formula  symmetry  system  theory  remark  highest phonon wavenumber at q = 0 (without LO–TO splitting) [cm-1]
MoPd₇  I4/mmm  -  PBEsol  without LO-TO splitting  222
Mg₂Cu₃ZnS₆  P2/m  -  PET-OMAD-S (machine-learned potential)  without LO-TO splitting  341
NbW₂Mo₄  C2/m  -  PET-MAD-S 1.6 (machine-learned potential)  without LO-TO splitting  217
TaAg₅  P4/mmm  -  SevenNet-l3i5 (machine-learned potential)  without LO-TO splitting  183
MoCo₂Cu  I4/mmm  -  HSE06  without LO-TO splitting  260
hanawaltite (Hg₇O₃Cl₂)  -  (001) biaxial strain, ε = -2%  CHGNet 0.3.0 (machine-learned potential)  without LO-TO splitting  395
Al3Ga2P2As3  Cm  -  SevenNet-0 (machine-learned potential)  without LO-TO splitting  386
Pt₅Ru₂Al₇  Cmmm  -  PET-OMat-S (machine-learned potential)  without LO-TO splitting  320
Sc₂FeZn₄Ge₂  I4/mmm  -  MACE-MPA-0 (machine-learned potential)  without LO-TO splitting  248
Hf2AlO  P63/mmc  -  MACE-MPA-0 (machine-learned potential)  without LO-TO splitting  325
ordered Ta₀.₅Nb₀.₅Pt₂  P-3m1  -  PBEsol  without LO-TO splitting  295
UBi2O6  P-3m1  +2% biaxial strain in the (0001) plane  r²SCAN  without LO-TO splitting  647
CaTl₂Bi₂  Cmcm  -  PBEsol  without LO-TO splitting  155
Nb3VPt4Si4  Pm  -  PET-OMat-S (machine-learned potential)  without LO-TO splitting  426
C₆H₁₀ClNO₂  P-1  -  rVV10  without LO-TO splitting  3226
Ru3Ga  Pm-3m  -  SevenNet-0 (machine-learned potential)  without LO-TO splitting  188
rock-salt titanium(IV) carbide  Fm-3m  -  LDA  without LO-TO splitting  551
rhenium(VI) oxide  P6/mmm  in the WO₃ lattice  MACE-MPA-0 (machine-learned potential)  without LO-TO splitting  835
cubic perovskite sodium metatantalate  -  -  PBEsol  without LO-TO splitting  588
NbCo3Te4  P-43m  -  PET-OMat-S (machine-learned potential)  without LO-TO splitting  242
ordered Ba₃Mg₀.₅Hg₀.₅  I4/mmm  -  vdW-DF-C09  without LO-TO splitting  188
Co₂AgCu  P4mm  -  LDA  without LO-TO splitting  300
Sc₅Co₄Ge  P4/mmm  -  LDA  doubtful; without LO-TO splitting  321
ReMoPAs₃  Cm  -  PET-OMat-S (machine-learned potential)  without LO-TO splitting  352